Computed values

Crystal & System & Theory & Work function φ [eV] \\
\hline
(001)-oriented orthorhombic tungsten phosphide surface & film 6.2 angstroms in thickness & GGA-PBEsol & 4.9 \\